wurtzite ZnO (space group P63mc), Cu on Zn's site next to a vacancy of Zn, charge -2, spin 1/2, about Cs symmetry, nucleus: Zn with 4 O at 1.95 to 1.98 Å, 3.23 Å from the atom with the most spin, mean of 2 alike by DD-PBE0 on HSE06 geometries (remark: the isotropic part lacks core polarization) => ⁶⁷Zn isotropic hyperfine interaction A_iso -1.05 MHz, ⁶⁷Zn anisotropic hyperfine constant b (A∥ = a + 2b) 0.08 MHz
InGaZnO4 (space group P2/m), substitutional technetium impurity at the gallium site, Ga and Zn ordered in rows, charge +3, spin 1/2, about Cs symmetry, nucleus: Zn with 4 O at 1.91 to 2.07 Å, 3.34 Å from the atom with the most spin, mean of 2 alike by PBEsol on HSE06 geometries (remark: the isotropic part lacks core polarization) => ⁶⁷Zn isotropic hyperfine interaction A_iso 1.93 MHz, ⁶⁷Zn anisotropic hyperfine constant b (A∥ = a + 2b) 0.13 MHz
Si, complex of a zinc substitutional and a zinc substitutional, charge 0, spin 1, about D3d symmetry, nucleus: Zn with 3 Si at 2.38 Å and 1 Zn at 2.80 Å, part of the defect, 2.38 Å from the atom with the most spin, mean of 2 alike by PBEsol on HSE06 geometries (remark: the ground state is unsure; probably depends on the cell's size; the isotropic part lacks core polarization) => ⁶⁷Zn isotropic hyperfine interaction A_iso -5.00 MHz, ⁶⁷Zn anisotropic hyperfine constant b (A∥ = a + 2b) -2.48 MHz